Within PBEsol on r2SCAN geometries, the recoil ejection of Br from the surface of Si(100)-(2×1):H surface (one H per dimer atom) after substitution of Br for H at 1.7 sites/nm² (kick along the outward normal to the Br atom, which has 1 Br-Si bond to the surface and is outermost, 1.18 nm² cell at 0 K) (remark: the same calculation in r2SCAN missed its lab check on differences between elements' cohesive energies) is found to have an energy to remove a neutral Br atom to infinity without relaxation of 3.86 eV.